GGA-PBEsol gives GaP [P42/mnm] a Hill shear modulus of 37.57 GPa, a VRH Young's modulus of 97.05 GPa, a stiffness matrix element C11 of 114.0 GPa, a stiffness matrix element C12 of 61.88 GPa and a stiffness matrix element C13 of 46.44 GPa. Experiment gives GaP (F-43m) a shear modulus of 56.5 GPa and a Young's modulus of 139 GPa (polycrystal, 298 K).

r²SCAN predicts that Ca3W2N6 [I4/mmm] (-3.6% biaxial strain in the (001) plane) has a volume per atom of 12.9 Å³/atom.

LAK gives L12 CrNi3 [Pm-3m] (-1% uniaxial strain along [001]) a net magnetization of 1.08 μ_B/atom.

r2SCAN+rVV10 gives ordered RuGe0.5Sn0.5 [P4/mmm] an E_f of -0.15 eV/atom.

r²SCAN gives AgGeP2 [I-42d] a DOS near EF (about ±0.2 eV) of 0.520 states/eV per atom.

HSE06 gives Tl2HgSiSe4 [I-42m] (-1.5% biaxial strain in the (100) plane) a wavenumber of the lowest-lying optical phonon at the Brillouin zone centre (negative if imaginary) of 12.71 cm^-1.

rVV10 predicts that WTa2S2Se4 [Cm] (remark: without LO-TO splitting) has a top zone-centre optical mode of 373 cm^-1.

SCAN+rVV10 predicts that RbAsS2 [Cc] (+2% biaxial strain in the (010) plane) has a volume per atom of 31.7 Å³/atom.

GGA-PBEsol gives Zr2As2S [I4/mmm] a volume per atom of 31.3 Å³/atom.

PET-OMAD-S (machine-learned potential) predicts that In4Ga2Sb3As3 [P3m1] (remark: metallic, and in good metals electrons carry most of the heat; the lattice part leaves out scattering by electrons, so may be too high) has an isotropic average of the lattice thermal conductivity tensor at 300 K of 6.969 W/m·K, a lattice thermal conductivity κ⊥ (normal to c) at 300 K of 7.237 W/m·K, a lattice thermal conductivity κL along c at 300 K of 6.431 W/m·K and a direction-averaged lattice contribution to the thermal conductivity at 300 K with every element isotopically pure of 7.003 W/m·K.

MS-B86bl gives Mg5Pd [P4/mmm] a volume per atom of 20.8 Å³/atom.

HSE06 gives Zn [Fm-3m] a DOS near EF (about ±0.2 eV) of 0.292 states/eV per atom.

SevenNet-l3i5 (machine-learned potential) gives AlNiP [P6_3/mmc] (remark: without LO-TO splitting) a top zone-centre optical mode of 457 cm^-1.

evGW@r2SCAN predicts that BaMnWO6 [P312] (-2% uniaxial strain along [11-20]) has a calculated band gap of 4.63 eV.

r²SCAN predicts that K2MgGeSe3S [Cm] has a ρ of 3.490 g cm⁻³, a mean nearest-neighbor separation of 2.587 Å, a lattice constant a of 6.608 Å, a b lattice parameter of 11.28 Å, a lattice constant c of 6.548 Å and an interaxial angle β in the conventional cell of 120.1 °.

HSE06 predicts that ordered MgS0.5Se0.5 [R-3m] (-3% biaxial strain in the (0001) plane, other dimensions held) has a calculated band gap of 2.83 eV.

GGA-PBEsol gives RbNaZn2As2 [P-3m1] a wavenumber of the lowest-lying optical phonon at the Brillouin zone centre (negative if imaginary) of 45.70 cm^-1, an isotropic average of the lattice thermal conductivity tensor at 300 K of 2.523 W/m·K, a lattice thermal conductivity κ⊥ (normal to c) at 300 K of 3.437 W/m·K, a lattice thermal conductivity κL along c at 300 K of 0.694 W/m·K and a direction-averaged lattice contribution to the thermal conductivity at 300 K with every element isotopically pure of 2.553 W/m·K.

HSE06 predicts that Nb5Mo [Cmmm] (remark: without LO-TO splitting) has a top zone-centre optical mode of 245 cm^-1.

Tersoff (force field) predicts that zinc-blende GaAs [F-43m] (+1.5% shear strain between [110] and [001]) has a wavenumber of the lowest-lying optical phonon at the Brillouin zone centre (negative if imaginary) of 348.8 cm^-1.

r²SCAN gives Ti3Nb2Zn [Cmmm] a volume per atom of 16.7 Å³/atom.

HSE06 gives FrLuTe2 [P6_3/mmc] a calculated band gap of 2.07 eV.

HSE06 predicts that FeRuRh10 [C2/m] (remark: not the ground state) has a DOS near EF (about ±0.4 eV) of 0.782 states/eV per atom, a spin polarization near EF of 11.84 % and a largest single-site spin moment (m_max) of 3.765 Bohr magnetons.

r2SCAN+rVV10 predicts that Y2NiZnSi2 [Pmm2] (at 5 GPa) has a DOS near EF (about ±0.2 eV) of 0.546 states/eV per atom.

TM gives ZnCu6Si [P-6m2] a DOS near EF (about ±0.2 eV) of 0.295 states/eV per atom.

HSE06 gives NaGaIn2Br6 [R-3] a calculated smallest direct gap of 2.767 eV and a harmonic mean of the directional hole effective masses of 2.184 m0.

HISS gives TaVSi4 [Cm] a DOS near EF (about ±0.2 eV) of 0.426 states/eV per atom.

GGA-PBEsol gives MnOsAl [P4/nmm] a DOS near EF (about ±0.2 eV) of 0.882 states/eV per atom, a Hill shear modulus of 136.4 GPa, a VRH Young's modulus of 346.9 GPa, a stiffness matrix element C11 of 422.1 GPa, a stiffness matrix element C12 of 175.0 GPa and a stiffness matrix element C13 of 207.3 GPa.

MACE-MPA-0 (machine-learned potential) predicts that PtNiCuAl3 [Amm2] has a Hill shear modulus of 42.67 GPa, a VRH Young's modulus of 116.6 GPa, a Hill-averaged Poisson ratio of 0.366, an aggregate compressional wave velocity VP of 4.983 km/s, a polycrystalline shear wave velocity of 2.293 km/s and a Debye temperature derived from elastic moduli of 322.4 K.

HSE06 gives LaCu2Al [P6_3/mmc] a volume per atom of 20.2 Å³/atom.

GGA-PBEsol predicts that Y2CS [R3m] (-1.5% biaxial strain in the (11-20) plane) has a strain-induced change in total energy of 6.629 meV atom⁻¹ and an avg. in-plane stress (+ = tension) of -3.684 GPa.

HSE06 predicts that LaFeGa5 [P4/mmm] (remark: not the ground state; doubtful; without LO-TO splitting) has a top zone-centre optical mode of 243 cm^-1.

GGA-PBEsol gives Y3CuZrS7 [P6_3mc] an average ε∞ of 8.531 and a n_avg (long-wavelength limit, mean over directions) of 2.921.